Calculated properties

We ran r2SCAN+DMFT at 600 K on monoclinic Ru₃SrO₉ (P2₁/m) (double counting: following, kelvin: 600) and found that its relative DMFT spectral weight of the magnetic ions at the poorer gap edge (taken as 0 for no gap or a gap set by a wide band) is 0.00 %.